K2Hf(AsO4)2 (P-3) by r²SCAN => mean electron mass 0.53 electron masses
UH2Br2 (C2/m) by r2SCAN+rVV10 => computed least direct gap 0.68 eV, computed band gap with spin-orbit coupling 0.42 eV
Ag7Te6F31 (P1) by r²SCAN => volume 14.8 Å³ per atom
Sc3RhAl3Si2 (P-62m) by r²SCAN => states at the Fermi level 0.31 per eV per atom
Pt5PbSi (P4/mmm) by r²SCAN (remark: metallic, and in good metals electrons carry most of the heat) => electronic thermal conductivity by Wiedemann Franz at 300 K 32 W/(m K), bulk over shear modulus 3.37, longitudinal sound speed 4.00 km/s, transverse sound speed 1.84 km/s, mean sound speed 2.08 km/s, Debye temperature 243 K, minimum lattice thermal conductivity 0.66 W/(m K)
Ca7Co4Sn13 (P4/m) by r²SCAN => nearest neighbours (Co–Sn) 2.50 Å, nearest neighbours (Sn–Sn) 2.90 Å, nearest neighbours (Ca–Sn) 3.17 Å
Mg6RhIr (Pmm2), 193Ir Mössbauer spectrum by r²SCAN => isomer shift against Ir metal (Ir) 0.59 mm/s
MgIn2GeO6 (R3) by r²SCAN => quadrupole coupling size (Ge) 2.75 MHz, highest NQR line (Ge) 0.458 MHz
Ca6HfS8 (Fm-3m) by r²SCAN => electron density of states mass 1.5 m_e, effective density of conduction states at 300 K 4.8e+19 per cm³, distance to the next conduction band 0.00 eV, hole mass 1.4 m_e, hole density of states mass 2.6 m_e, effective density of valence states at 300 K 1e+20 per cm³
ZrTi3Sb2P2 (P3m1) by r²SCAN => wavelength (dip in reflectance) 530 nm, reflectance (dip in reflectance) 45 %
FePdGa2 (P4/mmm) by r²SCAN => energy of formation -0.29 eV per atom
Mg2RuO4 (P4122) by r²SCAN => net moment 0.00 μB per atom